Computed values

Task: estimate the r2SCAN meta-GGA result for an In atom (bonded to 6 O; 3.73 Å from the defect) at an O vacancy holding two H (charge +2; as one H on metal and a hydroxyl; the missing O was bonded to 2 In and 1 Zn; nearest metals Zn at 1.8 Å, In at 2.2 Å, In at 2.5 Å, In at 3.4 Å and In at 3.4 Å) in amorphous In-Zn oxide (In:Zn = 5:1) (remark: such values missed their lab check, which had only other elements; a learned potential made the glass; the sign means little, as η is near 1).
Answer: ¹¹⁵In nuclear quadrupole coupling constant (C_Q) 169 MHz and asymmetry η_Q of the quadrupole coupling tensor 0.92

Task: estimate the HSE06 on r2SCAN geometries result for an In atom (neighbours O at 2.08, 2.12, 2.17, 2.20, 2.21 and 2.62 Å; nearest metal Ga at 3.13 Å; 2.52 Å from the defect) at an O vacancy (charge +2; the missing O was bonded to 3 In and 1 Ga; nearest metals In at 2.4 Å, Ga at 2.5 Å, In at 2.5 Å, In at 2.6 Å and Ga at 3.3 Å) in amorphous In-Ga oxide (In:Ga = 2:1) (remark: such values missed their lab check, which had only other elements; a learned potential made the glass; includes a lasting rearrangement of the glass).
Answer: ¹¹⁵In nuclear quadrupole coupling constant (C_Q) 297 MHz and asymmetry η_Q of the quadrupole coupling tensor 0.35

Q: What does r2SCAN meta-GGA give for an In atom (bonded to 6 O; 3.70 Å from the defect) at an O vacancy with one H 2.5 Å away (charge -1; as H on metal; the missing O was bonded to 3 In and 1 Ga; the metals nearest to the vacant site are Ga at 1.6 Å, In at 2.1 Å, In at 2.2 Å, In at 2.4 Å and In at 3.6 Å) in amorphous 10:1:1 indium-gallium-zinc oxide (remark: such values missed their lab check, which had only other elements; a learned potential made the glass; the structure isn't a minimum in HSE06; metals trap two of the electrons, and in HSE06 such forms are almost never as stable as charge +1)?
A: The ¹¹⁵In nuclear quadrupole coupling constant (C_Q) is -220 MHz and the asymmetry η_Q of the quadrupole coupling tensor is 0.61.

Task: estimate the HSE06 on r2SCAN geometries result for an In atom (bonded to 5 O and 1 H; to 6 O without the defect; 1.93 Å from the defect) at an O vacancy holding two H (charge 0; as two H on metals; the missing O was bonded to 3 In and 1 Zn; nearest metals In at 2.2 Å, Zn at 2.2 Å, In at 2.3 Å, In at 2.5 Å and Ga at 3.2 Å) in amorphous 4:1:1 indium-gallium-zinc oxide (remark: such values missed their lab check, which had only other elements; a learned potential made the glass).
Answer: ¹¹⁵In nuclear quadrupole coupling constant (C_Q) 72 MHz

Task: estimate the LAK on r2SCAN geometries result for an In atom (bonded to 6 O; to 5 O without the defect; 2.84 Å from the defect) at an O vacancy (charge +2; the missing O was bonded to 4 In; nearest metals In at 2.2 Å, In at 2.4 Å, In at 2.6 Å, Ga at 2.7 Å and In at 2.8 Å) in amorphous 2:3:1 indium-gallium-zinc oxide (remark: such values missed their lab check, which had only other elements; a learned potential made the glass).
Answer: ¹¹⁵In nuclear quadrupole coupling constant (C_Q) 360 MHz

Task: estimate the r2SCAN meta-GGA result for an In atom (bonded to 5 O at 2.13 to 2.23 Å) in indium zinc oxide (amorphous, 1 In per 5 Zn) (quenched structure 4, no defects) (remark: such values missed their lab check, which had only other elements; a learned potential made the glass; the sign means little, as η is near 1).
Answer: ¹¹⁵In nuclear quadrupole coupling constant (C_Q) -128 MHz and asymmetry η_Q of the quadrupole coupling tensor 0.98

Task: estimate the r2SCAN meta-GGA result for an In atom (bonded to 6 O; 2.74 Å from the defect) at an O vacancy holding two H (charge +2; as one H on metal and a hydroxyl; the missing O was bonded to 3 In and 1 Ga; nearest metals In at 2.1 Å, In at 2.2 Å, Ga at 2.4 Å, In at 2.4 Å and Ga at 3.7 Å) in amorphous 3:2:1 indium-gallium-zinc oxide (remark: such values missed their lab check, which had only other elements; a learned potential made the glass).
Answer: ¹¹⁵In nuclear quadrupole coupling constant (C_Q) 170 MHz and asymmetry η_Q of the quadrupole coupling tensor 0.85

Q: What does LAK on r2SCAN geometries give for an In atom (bonded to 6 O; 3.16 Å from the defect) at interstitial H (charge -1; as H on metal; nearest metals Zn at 1.6 Å, Zn at 1.6 Å, In at 2.9 Å, In at 2.9 Å and In at 3.2 Å) in amorphous In-Zn oxide (In:Zn = 1:1) (remark: such values missed their lab check, which had only other elements; a learned potential made the glass; usually not the lowest form at this charge; includes a lasting rearrangement of the glass)?
A: The ¹¹⁵In nuclear quadrupole coupling constant (C_Q) is -153 MHz.

Q: What does r2SCAN meta-GGA give for an In atom (with a share of the trapped electrons; neighbours O at 2.18, 2.18, 2.20, 2.20 and 2.47 Å; nearest metal In at 2.89 Å; 1.91 Å from the defect) at an O vacancy (charge 0; the missing O was bonded to 2 In and 2 Zn; nearest metals In at 1.6 Å, In at 1.9 Å, Zn at 2.3 Å, Zn at 2.7 Å and Zn at 2.9 Å) in amorphous In-Ga-Zn oxide (In:Ga:Zn = 5:1:6) (remark: such values missed their lab check, which had only other elements; a learned potential made the glass)?
A: The ¹¹⁵In nuclear quadrupole coupling constant (C_Q) is 129 MHz and the asymmetry η_Q of the quadrupole coupling tensor is 0.55.

Task: estimate the HSE06 on r2SCAN geometries result for an In atom (bonded to 7 O; to 6 O without the defect; 3.79 Å from the defect) at an O vacancy holding one H (charge -1; as H on metal; the missing O was bonded to 2 In and 2 Ga; nearest metals Ga at 1.8 Å, In at 2.3 Å, In at 2.6 Å, Ga at 3.4 Å and Ga at 3.5 Å) in amorphous In-Ga oxide (In:Ga = 3:1) (remark: such values missed their lab check, which had only other elements; a learned potential made the glass; the structure isn't a minimum in HSE06; it may ionize in a larger cell; metals trap two of the electrons, and in HSE06 such forms are almost never as stable as charge +1; includes a lasting rearrangement of the glass).
Answer: ¹¹⁵In nuclear quadrupole coupling constant (C_Q) -317 MHz

Q: What does HSE06 on r2SCAN geometries give for an In atom (bonded to 5 O at 2.06 to 2.20 Å) in amorphous In2O3 (defect-free, quenched sample 7) (remark: such values missed their lab check, which had only other elements; a learned potential made the glass)?
A: The ¹¹⁵In nuclear quadrupole coupling constant (C_Q) is 192 MHz.

Q: What does HSE06 on r2SCAN geometries give for an In atom (neighbours O at 2.07, 2.17, 2.40, 2.42 and 2.55 Å; H at 1.73 Å; nearest metal Zn at 3.21 Å; 1.73 Å from the defect) at an O vacancy holding two H (charge 0; as two H on metals; the missing O was bonded to 2 In and 2 Zn; nearest metals Zn at 1.8 Å, In at 2.2 Å, In at 2.4 Å, Zn at 2.6 Å and Ga at 3.3 Å) in amorphous 1:1:2 indium-gallium-zinc oxide (remark: such values missed their lab check, which had only other elements; a learned potential made the glass)?
A: The ¹¹⁵In nuclear quadrupole coupling constant (C_Q) is -529 MHz and the asymmetry η_Q of the quadrupole coupling tensor is 0.46.

Task: estimate the HSE06 on r2SCAN geometries result for an In atom (bonded to 6 O at 2.11 to 2.38 Å) (the higher in coupling of 2 such) in amorphous 1:2:1 indium-gallium-zinc oxide (quenched structure 7, no defects) (remark: such values missed their lab check, which had only other elements; a learned potential made the glass; the sign means little, as η is near 1).
Answer: ¹¹⁵In nuclear quadrupole coupling constant (C_Q) 181 MHz

Q: What does r2SCAN meta-GGA give for an In atom (with a share of the trapped electrons; neighbours O at 2.07, 2.14 and 2.22 Å; nearest metal Zn at 2.58 Å; 1.84 Å from the defect) at an O vacancy (charge 0; the missing O was bonded to 3 In and 1 Zn; nearest metals Zn at 1.8 Å, In at 1.8 Å, In at 2.5 Å, In at 2.7 Å and Zn at 3.8 Å) in indium zinc oxide (amorphous, 2 In per 1 Zn) (remark: such values missed their lab check, which had only other elements; a learned potential made the glass; the sign means little, as η is near 1)?
A: The ¹¹⁵In nuclear quadrupole coupling constant (C_Q) is 302 MHz and the asymmetry η_Q of the quadrupole coupling tensor is 0.93.

Q: What does r2SCAN meta-GGA give for an In atom (bonded to 6 O; 2.61 Å from the defect) at interstitial H (charge +1; as a hydroxyl; nearest metals Ga at 2.4 Å, Ga at 2.5 Å, In at 2.6 Å, In at 2.6 Å and In at 2.7 Å) in indium gallium oxide (amorphous, 1 In per 1 Ga) (remark: such values missed their lab check, which had only other elements; a learned potential made the glass; the sign means little, as η is near 1)?
A: The ¹¹⁵In nuclear quadrupole coupling constant (C_Q) is -254 MHz and the asymmetry η_Q of the quadrupole coupling tensor is 0.95.

Q: What does r2SCAN meta-GGA give for an In atom (with a share of the trapped electrons; neighbours O at 2.20, 2.26, 2.35, 2.48 and 2.64 Å; nearest metal In at 3.08 Å; 2.53 Å from the defect) at interstitial H (charge -1; as a hydroxyl; nearest metals Ga at 2.3 Å, Ga at 2.5 Å, In at 2.5 Å, Ga at 2.9 Å and In at 3.0 Å) in indium gallium oxide (amorphous, 1 In per 2 Ga) (remark: such values missed their lab check, which had only other elements; a learned potential made the glass; metals trap two of the electrons, and in HSE06 such forms are almost never as stable as charge +1; includes a lasting rearrangement of the glass)?
A: The ¹¹⁵In nuclear quadrupole coupling constant (C_Q) is -327 MHz and the asymmetry η_Q of the quadrupole coupling tensor is 0.53.